First-principles data

Q: What does r2SCAN on r2SCAN+rVV10 geometries give for an Al atom (bonded to 3 Cl, and to 3 W of the surface) of intact adsorbed AlCl3 on clean W(110) (0.88 nm⁻² coverage) (remark: at best metastable, as a reacted form is lower)?
A: The ground-state q_Bader(Al) is 1.99 e, the atoms-in-molecules (AIM) charge on Al with the core vacancy present and its charge counted is 1.40 e and the ΔN_Bader of the adsorbate (core-hole state minus ground state, overestimates charge transfer) is 1.31.

Q: What does TASK give for near-interfacial V_O in an amorphous La2O3/SiO2 bilayer, both layers amorphous (1.8 Å deep in a-La2O3, measured from interface 1) (remark: one site in one model; a metastable level in HSE06; the glass itself may hold the carrier; a nearby site is lower; a lower state of another sort isn't counted; the same calculation in HSE06 missed its lab check)?
A: The ε(+1/0) − E_VBM, a-La2O3 is 4.07 eV.

Task: estimate the optB88-vdW//rev-vdW-DF2 result for the reaction Mo(N(CH3)2)4(NH2)* = Mo(N(CH3)2)4* + NH2* on the β-Mo2N(001) surface terminated by Mo/N (remark: the same calculation in rev-vdW-DF2 missed its lab check).
Answer: forward activation barrier from the adsorbed reactant 0.92 eV

Q: What does DFT-PBEsol give for diffusion of the pair of substitutional S and a vacancy on Si sites along the (101) twin boundary in MnP-type NiSi (remark: not checked against measurements)?
A: The defect formation energy at the boundary minus that of the same defect in bulk NiSi is -0.11 eV.

Q: What does HSE06 at r2SCAN's lattice give for B on Al's site next to O on N's site in wurtzite AlN (P63mc) (charge 0, Cs symmetry, local vibrational mode: the only one, mostly of atoms other than the defect's B and O, in a phonon gap) (remark: its lab check passed, but had no case like this)?
A: The harm. freq. is 594 cm-1.

Task: estimate the DD-PBE0 on HSE06 geometries result for the (Ti_Mg + V_O) complex in B1 MgO (charge 0, spin 1, about C4v symmetry, nucleus: Ti with 5 O at 2.14 to 2.27 Å, part of the defect and with the most spin) (remark: not checked against measurements).
Answer: C_Q(⁴⁷Ti) -31.6 MHz

Task: estimate the r2SCAN on r2SCAN+rVV10 geometries result for a Cl atom (in AlCl2; bonded to Al) of the adsorbed product of the step AlCl3 → AlCl2* + Cl* on clean Pt(111) (0.94 nm⁻² coverage) (remark: the program warned about the relaxation's electronic state; the product may have lower forms).
Answer: ground-state q_Bader(Cl) -0.78 e, atoms-in-molecules (AIM) charge on Cl with the core vacancy present and its charge counted -0.03 e and ΔN_Bader of the adsorbate (core-hole state minus ground state, overestimates charge transfer) 0.48

Q: What does RPBE//rev-vdW-DF2 give for SiH3CH3* → SiH2CH3* + H* on Co/Si-terminated CoSi(100) with 0.6 iPr-dad per nm² (1.56 nm² cell, iPr-dad: 1,4-diisopropyl-1,4-diazabutadiene)?
A: The E_a of the reverse step, with the products adsorbed apart as the reference is 0.59 eV and the apparent activation barrier, referenced to the gas-phase reactant is -0.15 eV.

Task: estimate the DFT (LDA) result for polar orthorhombic Hf0.5Zr0.5O2 (space group 29) with a cation-site Ti fraction of 12.5% (uniform switching with polar-spacer interchange, (111) film, ε_biax = -2%, one quasirandom Hf14Zr14Ti4O64 cell) (remark: not checked against measurements).
Answer: transition-state energy for polarization switching, relative to the initial polar state 47.5 meV per formula unit, energy of the polarization-reversed state with respect to the starting state, for a fixed dopant arrangement -0.5 meV per formula unit and spontaneous polarisation along c, taken as half the switched charge 63.0 μC cm⁻²

Task: estimate the r2SCAN ΔSCF on r2SCAN+rVV10 geometries result for a surface In atom (bonded to 3 As, and to Cl of the adsorbate; 0.5 Å below the adsorbate-free surface's top heavy atom) beside intact adsorbed HfCl4 on In0.5Ga0.5As(110) (clean surface) (0.69 nm⁻² coverage) (remark: its lab check passed, but had no case like this; the alloy is an ordered stand-in; its calibration, in a metal, may not carry over).
Answer: binding energy E_b of the indium 3d5/2 level with respect to the vacuum level of the surface without adsorbates (calibrated to one measured line) 449.28 eV

Task: estimate the r2SCAN+rVV10 result for an M-phase (P21/c) HfO2 (-111) film with 6 layers of metal ions and vacuum on both sides (H2O adsorbed on both faces, 2 per 44 Å² on each) (remark: the same calculation in HSE06 missed its lab check; sensitive to the arrangement of H; the k-mesh can miss a band edge).
Answer: ionisation potential from the bulk valence band maximum averaged over the two faces 6.50 eV

Task: estimate the DFT-PBEsol result for Br_i in zincblende GaP (No. 216) (at the global minimum of its migration energy profile) (remark: not checked against measurements).
Answer: relaxation volume in charge state +1 with the Fermi level at the valence band maximum 27.1 Å³ and relaxation volume in charge state +1 with the Fermi level at the conduction band minimum 23.7 Å³

Q: What does RPBE//r2SCAN+rVV10 give for the reaction Mg(C5H5)2(g) → MgC5H5* + C5H5* (dissociative adsorption; MgC5H5 goes to the Ga atom and C5H5 to the As atom) at two top atoms that face each other across a trough (bare Ga and bare As) on clean GaAs (110) (in-plane supercell area 1.35 nm²) (remark: r2SCAN+rVV10 missed its lab check on barriers; a lower path may exist)?
A: The activation barrier, largest rise from a minimum to a saddle is 2.14 eV, the TS energy vs. separated reactants is 2.45 eV, the reverse activation barrier E_a(rev) is 0.46 eV and the overall energy barrier (largest rise from any state to a later one) is 2.45 eV.

Q: What does r2SCAN+rVV10 give for the etch step (*Ge)SiHCl2 + HF(g) → *GeH + SiHCl2F(g) (HF breaking the last Si-Ge back bond) on Ge(111), with one H on each top Ge atom (1.25 nm² cell)?
A: The zero-point energy correction to the barrier relative to the adsorbed reactant is -0.11 eV, the zero-point vibrational energy (ZPVE) contribution to the transition state energy relative to isolated reactants is -0.06 eV, the ΔZPE_ads (before reaction) is 0.05 eV and the zero-point vibrational energy (ZPVE) correction to the reaction energy, with reactants and products at infinite separation is 0.01 eV.

Q: What does HSE06 on r2SCAN geometries give for the nearest metal to an H on metal at an O vacancy holding one H (charge -1; with two electrons trapped on metals) in amorphous InGaZnO_x (In/Ga/Zn molar ratio 3/1/1) (remark: such values missed their lab check; a learned potential made the glass; most sites may ionize in a larger cell; some sites include a lasting rearrangement of the glass; most sites are probably less stable than at charge +1)?
A: The mean absolute ⁷¹Ga quadrupolar coupling constant C_Q over 5 sites where that atom is Ga is 18.1 MHz, the lowest gallium-71 quadrupolar coupling magnitude C_Q across 5 sites where the atom is gallium is 13.1 MHz, the magnitude of the strongest ⁷¹Ga NMR quadrupolar coupling C_Q among 5 such Ga sites is 26.8 MHz and the 1σ spread in the absolute ⁷¹Ga quadrupole coupling constant C_Q across 5 sites where the atom is Ga is 5.4 MHz.

Task: estimate the r2SCAN+rVV10 result for a polar Pca2_1 HfO2(001) slab between the (110) faces of two tungsten electrodes shorted together (8 cation planes thick, bcc W strained to fit the film, abrupt single-domain model, polarization counted from cubic fluorite, with 1 O added for each outermost cation at its top interface, polarized away from the top interface, planes counted from the interface that the polarization points away from) (remark: not checked against measurements).
Answer: mean Bader charge per cation in cation plane 7 2.65 e and mean Bader charge per cation in cation plane 8 2.29 e